Simulation summary

Within HSE06 + transition-state theory with a kT/h prefactor, an O vacancy near the interface of amorphous SiO2 on rutile SnO2(101) (1.9 Å into the rutile SnO2 from interface 1, total charge 0, reaction: the O vacancy + H2 → 2 H on its cations) (remark: one path at one site in one model; the H2 is bound to the site; not checked against measurements) is found to have a log10 of the zero-point-corrected reverse rate per second (at 125 °C) of -6.2 and a log10 of the zero-point-corrected reverse rate per second (at 400 °C) of 1.8.

Within HSE, Li on Al's site next to S on N's site in wurtzite AlN in P63mc (in its lowest form at each charge) (remark: not checked against measurements) is found to have a lowest principal value of the elastic dipole (positive if it expands the crystal) (charge -1, Fermi level at the valence band top) of 10.0 eV, a middle principal value of the elastic dipole (positive if it expands the crystal) (charge -1, Fermi level at the valence band top) of 20.6 eV and a highest principal value of the elastic dipole (positive if it expands the crystal) (charge -1, Fermi level at the valence band top) of 21.5 eV.

Within ωB97X-D3(BJ), the pre-reactive complex for the protonolysis reaction Al(CH3)2Cl + CH3SH → Al(CH3S)(CH3)Cl + CH4 in the gas phase (multiplicity: singlet) is found to have a H-C distance (bond that the reaction forms) of 3.56 Å and a H-C Mayer bond order (bond that the reaction forms) of 0.00.

Within PBE0-D3(BJ) on r2SCAN+rVV10 geometries, the reaction Ge-Ge + H2O → Ge-OH + H-Ge of one molecule with one Ge-Ge bond in amorphous-phase GeSe (at one 2.59 Å Ge–Ge bond chosen for both a low-energy transition state and a low-energy product, with the attacked Ge bonded to 2 Se and 1 Ge and the leaving Ge bonded to 3 Se and 1 Ge at 107°, 116° and 122° to the bond) (remark: a learned potential made the glass) is found to have a calculated gap of the cell at Γ (before the molecule comes) of 1.97 eV, a calculated gap of the cell at Γ (with the molecule beside it, before it reacts) of 1.94 eV and a calculated gap of the cell at Γ (in the product) of 1.95 eV.

Zr at the coincidence interface of Cu(111) with Ta-terminated rock-salt TaN(111) (one solute atom per 0.72 nm², matched at 13:9 surface cells, rotated by 13.9°, TaN strained by -2.3% and -2.3%) was studied in GGA-PBEsol (remark: the same calculation in r2SCAN missed its lab check; an idealized interface, with no sites tried inside the TaN; the partner has distorted; the conductor would break within itself first), where its Rice-Wang change in the work of separation per solute atom (negative if embrittling) (solute on the TaN fracture surface) equals 0.08 eV.

model 3 of an O vacancy near the interface of SiO2 on polar 4H-SiC faces (in a-SiO2 3.2 Å from interface 1, the Si-face 4H-SiC(0001)/a-SiO2 interface, site bound to 2 Si) was studied in HSE (remark: one site in one model), where its net spin moment (charge state -1) equals 1 μB, its shortest distance across the vacancy, Si-Si (charge state -1) equals 3.70 Å and its largest Hirshfeld spin of one atom, on Si (charge state -1) equals 0.62 μB.

Within HSE06 on r2SCAN geometries, an O atom (bonded to 4 In; 3.67 Å from the defect) at an O vacancy (charge 0; the missing O was bonded to 1 In and 2 Zn; nearest metals Zn at 1.2 Å, In at 1.8 Å, Zn at 2.5 Å, Zn at 3.3 Å and Zn at 3.3 Å) in amorphous 2:1:3 indium-gallium-zinc oxide (remark: such values missed their lab check; a learned potential made the glass) is found to have a quadrupole coupling C_Q of ¹⁷O of -3.68 MHz.

A freestanding (001) thin film (t = 0.73 nm) of ZrSi2 in Cmcm (4-layer slab) was studied in r²SCAN (remark: this method missed its lab check on elements' work functions), where its work function equals 4.38 eV.

Within r2SCAN molecular dynamics, the recoil ejection of F from the surface of (111) face of silicon with every top atom singly terminated by hydrogen and a subsequent HF loading of 2.6 nm⁻² (kick along the outward normal to the F atom, which has 1 F-Si bond to the surface and is outermost, 1.15 nm² cell at 0 K, one trajectory after a recoil of 4.881 eV, the departing fragment being the kicked atoms with any ligands that hung on them, less any that have broken away) is found to have a magnetic moment within the departing fragment's atomic spheres (at 7.88 fs) of 0.00 μB, a magnetic moment within the departing fragment's atomic spheres (at 16.75 fs) of 0.00 μB, a magnetic moment within the departing fragment's atomic spheres (at 33.25 fs) of 0.00 μB, a magnetic moment within the departing fragment's atomic spheres (at 55.75 fs) of 0.04 μB and a magnetic moment within the departing fragment's atomic spheres (at 142.75 fs) of 0.06 μB.

Within GGA-PBEsol, the isolated Hf adatom on Al(111) at an A step (square microfacet) (remark: the same calculation in r2SCAN+rVV10 missed its lab check on barriers; the adatom is metastable, as it's lower once it enters or rearranges the surface; it may sink or react before it hops) is found to have a hopping barrier on the upper terrace of 0.097 eV and a hopping barrier along the step's foot of 0.282 eV.

A molybdenum dopant on a silicon site (Mo_{Si}) in RuSi in Pm-3m (Δμi ≤ 0 and vacancy E_f ≥ 0 as the only bounds on the rich limits, no limits from other compounds) was studied in r²SCAN (remark: not checked against measurements), where its solution energy (Ru-rich, Mo from bulk Mo) equals 2.28 eV and its solution energy (Si-rich, Mo from bulk Mo) equals 2.55 eV.

A Si atom (bonded to 3 Si at 2.37 to 2.45 Å; 3.2 Å from the defect's centre; 0.8 Å into the Si from the interface) at an O vacancy with added F (charge -1; 2.1 Å into the amorphous Si4O5N2 from the interface) in a stack of Si4O5N2 on Si(001) was studied in PBEsol ΔSCF on HSE06 geometries (remark: atoms' shifts narrowly missed their lab check; one small model of the interface; the frozen core made Si's shifts 12% too large in test molecules), where its core-level Si 2p binding-energy shift (relative to the same atom without the defect) equals -2.05 eV, its initial-state part of the Si 2p shift (relative to the same atom without the defect) equals -1.70 eV and its final-state (screening) part of the Si 2p shift (relative to the same atom without the defect) equals -0.35 eV.